Calculated properties

Crystal; System; Method; Remark; Result
gaseous InH2; name: indium dihydride; r²SCAN-D4//ωB97X-D3(BJ); not checked against measurements; "ionization energy without geometry relaxation 7.75 eV; IE_ad 6.80 eV; EA_v 0.86 eV; EA_adiab 1.31 eV; vertical photodetachment energy of the anion 1.59 eV"
gaseous WOCl4(SMe2); name: tetrachloro(dimethyl sulfide)oxotungsten; B2GP-PLYP-D3(BJ)//ωB97X-D3(BJ); not checked against measurements; "ionization energy without geometry relaxation 9.61 eV; EA_v 2.91 eV; EA_adiab 3.19 eV; vertical photodetachment energy of the anion 3.34 eV"
gaseous SnH2Br; name: bromodihydridotin; CCSD(T)//ωB97X-D3(BJ); not checked against measurements; "ionization energy without geometry relaxation 8.55 eV; IE_ad 7.72 eV; EA_v 1.94 eV; EA_adiab 2.64 eV; vertical photodetachment energy of the anion 3.11 eV"
gaseous GeF4(PMe3); name: tetrafluoro(trimethylphosphine)germanium; ωB97M-V//ωB97X-D3(BJ); not checked against measurements; "ionization energy without geometry relaxation 10.36 eV; adiabatic ionization potential (cation consists of loosely bound fragments) 8.47 eV; EA (adiabatic, anion made up of loosely associated fragments) 1.01 eV; VDE of the anion (dissociated into weakly bound fragments) 4.04 eV"
gaseous TiF(NH3); name: amminefluorotitanium; B2GP-PLYP-D3(BJ)//ωB97X-D3(BJ); "not checked against measurements; a ground state's spin is unsure"; "ionization energy without geometry relaxation 5.80 eV; IE_ad 5.71 eV"
gaseous SiH2(OMe)2; name: dimethoxysilane; r²SCAN-D4//ωB97X-D3(BJ); not checked against measurements; "ionization energy without geometry relaxation 9.94 eV; IE_ad 9.58 eV"
gaseous Rh(PF3)4; name: tetrakis(trifluorophosphine)rhodium; PBE0-D3(BJ)//ωB97X-D3(BJ); not checked against measurements; "ionization energy without geometry relaxation 8.12 eV; IE_ad 6.89 eV; EA_v 2.74 eV; EA_adiab 3.78 eV; vertical photodetachment energy of the anion 4.79 eV"
gaseous WH2; name: tungsten dihydride; r²SCAN-D4//ωB97X-D3(BJ); not checked against measurements; "ionization energy without geometry relaxation 8.47 eV; adiabatic ionisation energy to the rearranged cation 8.42 eV; EA_v 0.61 eV; EA_adiab 0.72 eV; vertical photodetachment energy of the anion 2.00 eV"